First-principles data

KSe (Cmce) by DFT-HSE06 -> calculated VBM–CBM gap 2.54 eV
TaNiAl (Imma), fixed TaAgAl cell by DFT-HSE06 -> DOS within ~0.2 eV of EF 0.696 states/eV per atom
MgSc2Se (R-3m) by MACE-MPA-0 (machine-learned potential) -> average volume per atom 22.9 Å3/atom
ScAuF4 (P4/mmm) by rev-vdW-DF2 -> calculated VBM–CBM gap 0.76 eV